We ran r²SCAN on Ag8Ge (space group I4/mmm) and found that its real part ε1 of the complex permittivity for 633 nm light is -18 and its imaginary part of the dielectric function at 633 nm is 9.7.

When UTiF6 (space group Immm) is calculated with r2SCAN+U, the me*[100] is 2.4 m_0, the me*[010] is 2.5 m_0 and the electron mass parallel to the c-axis is 12 m_0.

When RhPt₂Zn₆ (space group C2/m) is calculated with r²SCAN, the ρ × λ (worst axis) is 18.7 ×10⁻¹⁶ Ω m².

When Cs8H3Br4Cl (space group R-3m) is calculated with r2SCAN+rVV10, the electron effective mass is 0.64 m_0.